Au3Zn2Al in Cmmm, at 5 GPa
functional: HSE
electronic density of states near the Fermi level (within about 0.2 eV): 0.165 states/eV per atom

TaRhPdAg in Pmmm
functional: HSE
electronic density of states near the Fermi level (within about 0.2 eV): 0.812 states/eV per atom
mean Fermi velocity ⟨vF⟩: 3.473 10⁵ m/s
isotropic shear modulus μ (Hill approximation): 54.15 GPa
Hill-averaged Young's modulus: 149.5 GPa
νH: 0.381
longitudinal wave speed cL in a polycrystal: 4.591 km/s

CoMn8 in I4/mmm, on the lattice of CoNi8
functional: HISS
electronic density of states near the Fermi level (within about 0.2 eV): 0.313 states/eV per atom
spin polarization near the Fermi level: -34.67 %
maximum local spin moment: 3.874 μ_B

MgY2Zn in P4/mmm
functional: HSE
electronic density of states near the Fermi level (within about 0.2 eV): 0.695 states/eV per atom
mean Fermi velocity ⟨vF⟩: 3.423 10⁵ m/s
isotropic shear modulus μ (Hill approximation): 22.37 GPa
Hill-averaged Young's modulus: 58.30 GPa
elastic stiffness coefficient c11: 70.66 GPa
elastic stiffness coefficient c12: 32.38 GPa

Sr₂SiAl₇ in P4̄m2
functional: r²SCAN
electronic density of states near the Fermi level (within about 0.2 eV): 0.271 states/eV per atom

Hf2AlN in R-3m
functional: MS-B86bl
electronic density of states near the Fermi level (within about 0.2 eV): 0.330 states/eV per atom
mean Fermi velocity ⟨vF⟩: 5.328 10⁵ m/s

YFe₂GeSi in I4mm
functional: r²SCAN
remark: doubtful: it relaxed to a cell whose proportions differ from the given one's by over 8%
electronic density of states near the Fermi level (within about 0.2 eV): 0.298 states/eV per atom
spin polarization near the Fermi level: 6.37 %
maximum local spin moment: 2.710 μ_B

Ni₃Sn₄ in C2/m, [010], [100] shear strain component = +1.2%
functional: GGA-PBEsol
electronic density of states near the Fermi level (within about 0.2 eV): 0.414 states/eV per atom
E(ε) − E(0): 0.423 meV per atom
shear stress τ: 0.639 GPa

ordered Sn₀.₁Ge₀.₉ in R3m
functional: HSE
electronic density of states near the Fermi level (within about 0.2 eV): 0.011 states/eV per atom

MoPd₂ in R3̄m
functional: BEEF-vdW
electronic density of states near the Fermi level (within about 0.2 eV): 1.091 states/eV per atom
mean Fermi velocity ⟨vF⟩: 3.978 10⁵ m/s

Ga2Se2Te in R-3m, on the lattice of Sb2Se2Te
functional: r²SCAN+SOC
electronic density of states near the Fermi level (within about 0.2 eV): 0.444 states/eV per atom

Ti2WAl5 in Pmmm
functional: MS-PBEl
electronic density of states near the Fermi level (within about 0.2 eV): 0.553 states/eV per atom

CaPdZnGa₂ in I4̄m2
functional: SCAN
electronic density of states near the Fermi level (within about 0.2 eV): 0.435 states/eV per atom

NiAg₃In₂ in P3̄m1
functional: GGA-PBEsol
electronic density of states near the Fermi level (within about 0.2 eV): 0.329 states/eV per atom

AgCoPd₂As₂ in P4̄m2, cell parameters taken from RhCoPd₂As₂
functional: HSE
electronic density of states near the Fermi level (within about 0.2 eV): 0.397 states/eV per atom
spin polarization near the Fermi level: -2.46 %
maximum local spin moment: 1.946 μ_B

TiMo in Cmm2
functional: mBEEF
electronic density of states near the Fermi level (within about 0.2 eV): 1.279 states/eV per atom

MgLaCuGa₂ in I4̄m2
functional: AM05
electronic density of states near the Fermi level (within about 0.2 eV): 0.482 states/eV per atom

Cu₂ZnSnSe₂Te₂ in Fmm2
functional: LDA
electronic density of states near the Fermi level (within about 0.2 eV): 0.119 states/eV per atom

LaPtNiSi in R3m
functional: HSE
electronic density of states near the Fermi level (within about 0.2 eV): 0.341 states/eV per atom
mean Fermi velocity ⟨vF⟩: 7.440 10⁵ m/s

1T-SiTe₂, uniaxial strain ∥ [112̄0]: -1%
functional: HISS+SOC
electronic density of states near the Fermi level (within about 0.2 eV): 0.254 states/eV per atom
mean Fermi velocity ⟨vF⟩: 5.089 10⁵ m/s

ordered Sn₀.₅Ge₂.₅C in R3m, (0001) plane strained biaxially by -0.75%
functional: r²SCAN
electronic density of states near the Fermi level (within about 0.2 eV): 0.057 states/eV per atom
E(ε) − E(0): 1.253 meV per atom
average in-plane normal stress (+ tensile, − compressive): -1.445 GPa

LuAu₄ in I4/mmm, cell parameters taken from LaAu₄
functional: WC
electronic density of states near the Fermi level (within about 0.2 eV): 0.426 states/eV per atom

Zr₂PdCu in P4/mmm
functional: r²SCAN+rVV10
electronic density of states near the Fermi level (within about 0.2 eV): 1.032 states/eV per atom
mean Fermi velocity ⟨vF⟩: 3.293 10⁵ m/s

Zr₃Ir₂NiZnAl₂ in Amm2
functional: r²SCAN
electronic density of states near the Fermi level (within about 0.2 eV): 0.568 states/eV per atom